Simulation summary

Within ωB97X-D3(BJ), gaseous GeHF3⁻ (doublet, anion of: trifluorogermane) is found to have a Ge-H distance of 1.569 Å, a shortest Ge-F distance (center to ligand) of 1.784 Å, a longest Ge-F distance (center to ligand) of 1.873 Å, a smallest F-Ge-F angle of 93 degrees, a largest F-Ge-F angle of 166 degrees and a smallest F-Ge-H angle of 95 degrees. Within r2SCAN + T-matrix and Boltzmann transport, Ta substituting for Al in wurtzite aluminum nitride (P6₃mc, No. 186) (charge +2, no free-carrier scattering, 1e20 defects/cm³, averaged over directions) (remark: this method missed its lab check on dopants that give free carriers; the defect's scattering is probably a little low) is found to have a lattice thermal conductivity at 300 K (free paths limited by boundaries to 20 nm) of 27.2 W/(m K), a lattice thermal conductivity at 300 K (free paths limited by boundaries to 100 nm) of 51.8 W/(m K) and a lattice thermal conductivity at 300 K (free paths limited by boundaries to 1000 nm) of 73.0 W/(m K). a gas-phase ligand-exchange intermediate (reactants NbBr₅ + AlH₃, products NbHBr₄ + AlH₂Br) (singlet, with both the old and the new bonds) was studied in ωB97X-D3(BJ), where its entropy at 298 K and 1 bar relative to the separated reactants equals -147.7 J/(mol K), its Nb-Al distance (additional bond between the two reactants) equals 3.11 Å, its Nb-Al Mayer bond order (additional bond between the two reactants) equals 0.24 and its total Hirshfeld charge on the first reactant's atoms equals 0.11 e. the gas-phase dissociative electron attachment e⁻ + GeH(vinyl) → Ge(vinyl) + H⁻ was studied in B2GP-PLYP-D3(BJ)//ωB97X-D3(BJ) (remark: not checked against measurements), where its thermochemical threshold energy at 0 K equals 2.37 eV. C substituting for O in wurtzite zinc oxide (P6₃mc, No. 186) (charge 0, spin 1, about C1 symmetry, nucleus: C with 4 Zn at 2.01 to 2.05 Å, part of the defect and with the most spin) was studied in HSE, where its principal ¹³C hyperfine value (smallest in size) equals -27.6 MHz, its principal ¹³C hyperfine value (middle in size) equals 60.3 MHz, its principal ¹³C hyperfine value (largest in size) equals 60.6 MHz and its core-polarization part of the isotropic ¹³C hyperfine coupling equals -69.1 MHz. Within PBEsol at r2SCAN's lattice, the C-Mg pair (C_O–Mg_Zr) in monoclinic zirconia (P2₁/c, No. 14) (charge +2, at a 3-fold site of O, C1 symmetry, local vibrational mode: the highest of 3, mainly a stretch of O-C) (remark: its lab check passed, but had no case like this) is found to have a harmonic wavenumber of 1254 cm-1. a 5-layer stack of MoS2 in AbA BcB AbA BaB AbA stacking (sites lettered from the bottom, anions in capitals) was studied in r2SCAN+rVV10 (remark: not checked against measurements), where its mean electrostatic potential at layer 2's atoms minus layer 1's (from the bottom) equals -46.0 mV, its electron transfer upward from layer 1 to layer 2 equals 1.70 ×10¹² cm⁻², its mean electrostatic potential at layer 3's atoms minus layer 2's (from the bottom) equals 54.6 mV, its electron transfer upward from layer 2 to layer 3 equals -1.78 ×10¹² cm⁻², its mean electrostatic potential at layer 4's atoms minus layer 3's (from the bottom) equals -0.6 mV and its electron transfer upward from layer 3 to layer 4 equals 0.03 ×10¹² cm⁻². Rh(211) (stepped surface) with P on one top-plane Rh site was studied in RPBE on rescaled rev-vdW-DF2 geometries (remark: the same calculation in rev-vdW-DF2 missed its lab check on pure metals), where its substitution energy (P taken from gaseous PH3 minus 3/2 H2, Rh returned to solid Rh) equals -2.05 eV and its segregation energy (from the like site 4.5 Å deep, negative if this site is favored) equals -2.17 eV. Within r2SCAN+rVV10//rev-vdW-DF2, conversion of the ring species cyclo[CH₂CH₂CH₂CH₂CH]* to cyclo[CH₂CH₂CH₂CHCH]* with release of H* onto Ru(101̄5) (remark: the same calculation in rev-vdW-DF2 missed its lab check) is found to have an activation barrier from the adsorbed reactant of 0.07 eV. the gas-phase dissociation TeH(tBu)⁺ → Te(tBu) + H⁺ was studied in ωB97M-V//ωB97X-D3(BJ) (remark: not checked against measurements), where its dissociation energy at 0 K equals 8.18 eV. Within r2SCAN+rVV10, SiMe3(NEt2) adsorbed on amorphous Si3N4 with 4.3 NH2 and 4.3 NH per nm² (coverage 0.86 per nm², intact) (remark: one small patch, and a learned potential made the glass; the surface is metastable, as it has a lower form) is found to have a shortest hydrogen bond (N-H···N, from the surface's H to the acceptor) of 2.24 Å, a largest change in Si-N bond length on adsorption of 0.029 Å and a largest change in C-N bond length on adsorption of 0.015 Å. Within ωB97M(2)//PBE0-D3(BJ), the gas-phase reaction Ru(allyl)2(cod) → Ru(allyl)(cod) + allyl (cod: 1,5-cyclooctadiene) (remark: not checked against measurements; far from the other functionals) is found to have a bond dissociation enthalpy at 298 K of 296.2 kJ/mol. Within PBEsol on r2SCAN geometries, Ni in solid solution in TaC (tantalum carbide) (Fm3̄m, No. 225) (rich limits set by the pure elements or spontaneous vacancies, ignoring other compounds) (remark: not checked against measurements) is found to have an equilibrium activation energy of diffusion as an interstitial, from its most stable site (Ta-rich) of 5.41 eV and an equilibrium activation energy of diffusion as an interstitial, from its most stable site (C-rich) of 4.98 eV. an isolated pair of neutral H and As atoms (lowest electronic state found, relative to the separate atoms) was studied in scalar-relativistic CCSD(T) (remark: not checked against measurements), where its interaction energy (1.2 Å apart) equals -1.277 eV and its interaction energy (1.3 Å apart) equals -2.210 eV. Within rev-vdW-DF2, the reaction of adsorbed MoO₂Br₂ with adsorbed BH₂ to form adsorbed MoO₂Br and BH₂Br on Mo(110) (remark: this method puts whole depositions too far uphill) is found to have a reaction energy (each species adsorbed separately) of 0.84 eV. SnS-structured SnS in the monolayer limit (at +4% biaxial strain, relaxed from a polar start) was studied in r2SCAN+rVV10 (remark: not checked against measurements), where its valence band maximum relative to the vacuum above (at Γ) equals -5.148 eV and its conduction band minimum relative to the vacuum above (at 0.78 of the way from Γ to X) equals -3.110 eV. Within r²SCAN, C on Al's site next to Si on Al's site in alpha-Al2O3 (R-3c) (charge 0, C3 symmetry, atom: the defect's Si, with 6 O as neighbours) is found to have a single-atom (Einstein) wavenumber (stiffest axis, with all other atoms held) of 536 cm-1, a single-atom (Einstein) wavenumber (middle axis, with all other atoms held) of 535 cm-1 and a single-atom (Einstein) wavenumber (softest axis, with all other atoms held) of 473 cm-1. Within r2SCAN+rVV10, one HCl molecule in hydrogenated amorphous silicon carbonitride (SiCN:H) with 39% H (modelled as Si36N22C28H54) (at one cell's bottleneck, centred 0.97 Å from the nearest atom of the undisturbed glass, closest contact H to H 1.86 Å) (remark: not checked against measurements; the glass is a bond-switching model; for the intact gas, which may also react with the glass; the gas reacts beyond the saddle; one of the path's saddles is unconfirmed, so the barrier may be too low; the top is approximate, as no saddle converged) is found to have a barrier to permeation (highest point of the easiest path through the glass, relative to the free gas) of 0.66 eV, a barrier to diffusion (highest point of the easiest path through the glass, relative to the lowest site) of 1.04 eV and a zero-point correction to the barrier to permeation of 0.05 eV. Within LAK with a full core hole on r2SCAN geometries, an O atom (neighbours Ga at 1.82 Å (which has 4 O), Zn at 1.89 Å (3 O), In at 2.11 Å (6 O)) in amorphous multicomponent oxide with In, Ga and Zn cations in a mole ratio of 1:1:2 (defect-free, quenched sample 4, 1 eV broadening, energy scale calibrated to ZnO's measured peak) (remark: such values missed their lab check; a learned potential made the glass) is found to have an onset of the O K-edge absorption (where the cross-section reaches 0.25 Mb) of 531.85 eV, a centroid of the O K-edge absorption (over 528 to 548 eV) of 538.68 eV, a peak energy of the O K-edge absorption (1st of 3 peaks) of 533.3 eV, a peak energy of the O K-edge absorption (2nd of 3 peaks) of 537.0 eV and a peak energy of the O K-edge absorption (3rd of 3 peaks) of 539.2 eV. Within HSE06+D3(BJ)//r2SCAN+rVV10, a 2-atom Rh cluster on α-cristobalite SiO2(101) with 4.9 Si-CH3 per nm² (lowest form found, unreacted with the surface) (remark: the same calculation in r2SCAN+rVV10 missed its lab check; an atom lies within the surface; rests on an intact structure that is metastable against reacting with the surface) is found to have a binding energy per atom against isolated adatoms (positive if bound) of 0.24 eV and an energy to detach one atom as an isolated adatom of 0.47 eV. an isolated system of one neutral molybdenum atom and one neutral cesium atom (lowest electronic state found, relative to the separate atoms) was studied in scalar-relativistic r2SCAN (remark: not checked against measurements), where its interaction energy (0.8 Å apart) equals 653.8 eV, its interaction energy (0.9 Å apart) equals 418.4 eV, its interaction energy (1 Å apart) equals 276.2 eV, its interaction energy (1.1 Å apart) equals 184.6 eV, its interaction energy (1.2 Å apart) equals 124.2 eV and its interaction energy (1.3 Å apart) equals 84.37 eV. Within B3LYP-D4/C-PCM, the aqueous oxidation of the Si-Si bond of Si(OSiH3)(SiH3)(OH)-SiH3 (a cluster model of silicon with oxygen) by HO2⁻ (3 further explicit waters, etchant at 1 mol/L, multistep oxidation) (remark: this method missed its lab check) is found to have a Gibbs energy rise at 25 °C (between the two points that set ωB97M-V's barrier) of 38.0 kJ/mol. gaseous MoMeCl2⁺ (triplet, cation of: dichloro(methyl)molybdenum) was studied in ωB97M-V//ωB97X-D3(BJ) (remark: the singlet is spin-contaminated, so the true gap is probably about twice this), where its electronic energy of the singlet relative to the triplet equals 0.32 eV. SiH3(NMe2) adsorbed on Ge(100)-(2×1), with one OH and one H on each dimer, and every OH on the same side of the row (coverage 0.78 per nm², reacted: SiC2H10NO (with OH from the surface, on Ge)) was studied in ωB97M-V//r2SCAN+rVV10 (remark: not checked against measurements; other products may be lower), where its reactive adsorption energy from the gas (negative if exothermic) equals -1.00 eV.